{"formula": "C14 Cr2Ta", "xc": "r²SCAN", "K_0 [GPa]": 260}
{"formula": "Hf4Zr8C8S5", "sg": "P-6m2", "xc": "r²SCAN", "density [g/cm3]": 7.60, "E_compound − E_competing phases [meV/atom]": 128, "cohesive energy per atom [eV atom⁻¹]": 7.14, "electronic DOS g(E_F) [per eV per atom]": 0.16}
{"formula": "AlZnCuRb2Te4", "sg": "I222", "xc": "r2SCAN+rVV10", "enthalpy of formation [eV atom⁻¹]": -0.78}
{"formula": "Tm2GeO5", "sg": "Pnma", "xc": "r²SCAN", "K_0 [GPa]": 165}
{"formula": "YGd3O6", "sg": "R-3", "xc": "r2SCAN+U, at the ground state's structure", "predicted Ce³⁺ 5d level position below the host CBM [eV]": -0.11}
{"formula": "Cu2Mg3", "sg": "P4/mbm", "case": "(2 0 1) face", "xc": "r²SCAN", "surface formation energy [J/m2]": 0.94}
{"formula": "Sc4ZrN5", "sg": "Immm", "xc": "r²SCAN", "modulus of elasticity in shear [GPa]": 174, "Young's modulus E [GPa]": 414}
{"formula": "Lu3Pd5", "sg": "Cmcm", "case": "(111) surface", "xc": "r2SCAN+rVV10", "workfunction [eV]": 4.17}
{"formula": "Ca2TlLiO4", "sg": "I4/mmm", "xc": "HSE06", "calculated minimum direct energy gap [eV]": 1.11, "calculated fundamental gap including spin–orbit effects [eV]": 0.61}
{"formula": "Mg3TeSe2", "sg": "P-3m1", "case": "elements: metals", "xc": "r²SCAN", "remark": "another defect is cheaper", "lowest energy change on exchanging the positions of two dissimilar atoms [eV]": 6.42}
{"formula": "WV12Ta6TiS38", "sg": "P3", "xc": "r²SCAN", "largest atomic magnetic moment [μ_B]": 1.59, "magnetisation μ_0M [T]": 0.00}
{"formula": "GaTlF6", "sg": "R-3", "xc": "DD-RSH-CAM", "calculated DD-RSH-CAM band gap [eV]": 8.32}